Within RPBE//rev-vdW-DF2, TiBr4* + AlH3* -> AlH3Br* + TiBr3* on Al-terminated Al3Ti (110) (remark: this method puts whole depositions too far uphill; the program warned about an electronic state) is found to have a ΔEr (each adsorbed species calculated separately) of -0.01 eV.
the reaction Rh(C2H4)2(acac)* → Rh(CH3C(O)CHC(CH2)O)(C2H4)2* + H* on Rh(111) precovered with 23.5 B per nm² (1.57 nm² cell, acac: acetylacetonate) was studied in r2SCAN+rVV10//rev-vdW-DF2 (remark: this method puts whole depositions too far uphill; an adsorbed state may be short-lived; the surface itself rearranges; the layer rearranges into a lower form than its reference; the layer has a lower arrangement that the search missed; the search may have missed a lower arrangement of the layer; the slab's lower magnetic state isn't used), where its ΔEr (each adsorbed species calculated separately) equals -2.24 eV.
Within optB88-vdW//rev-vdW-DF2, Cl scission step SiCl2OC(CH3)(CHC(CH3)(O))* → SiClOC(CH3)(CHC(CH3)(O))* + Cl* on the Si termination of NiSi2(111) (remark: not checked against measurements) is found to have a ΔEr (each adsorbed species calculated separately) of -0.01 eV.
Within optB88-vdW//r2SCAN+rVV10, the reaction CoCp2 → Co(C5H5)* + C5H5* (CoCp2 = bis(cyclopentadienyl)cobalt) on Cu2O(100) with 5.6 bridging OH/nm² (model of native copper oxide) (cell footprint 1.43 nm²) (remark: not checked against measurements) is found to have a reaction energy to the adsorbed products, relative to the separated reactants of 0.79 eV.
The ligand transfer O* + CCl4 → O-CCl3* + Cl*, which hands Cl to a top Al atom (originally bonded to 3 O) on bare (0001) face of alpha-phase Al2O3 (simulation cell with a 1.37 nm² cross-section parallel to the surface) was studied in r2SCAN+rVV10 (remark: not checked against measurements; other bonds change too), where its energy of the product relative to the separated reactants equals -2.91 eV.
Within rev-vdW-DF2, the reaction Cu(dmap)* + O* → Cu(CH3N(CH3)CH2C(CH3)O)* + OH* on Cu(111) (dmap: 1-dimethylamino-2-propoxide) (remark: this method puts whole depositions too far uphill) is found to have a ΔEr (each adsorbed species calculated separately) of -0.20 eV.
Within rev-vdW-DF2//r2SCAN+rVV10, the reaction WCl5 → WCl4* + Cl* (dissociative adsorption) on clean (0001) surface of Ru (cell cross-section 1.01 nm² parallel to the surface) (remark: not checked against measurements; other bonds change too) is found to have an E(product) − E(separated reactants) of -5.40 eV.
Within rev-vdW-DF2, the reaction CH3F* → CH3* + F* on Si-terminated MnP-type RhSi(011) (axes b < a < c) (remark: not checked against measurements) is found to have a ΔEr (each adsorbed species calculated separately) of -2.58 eV.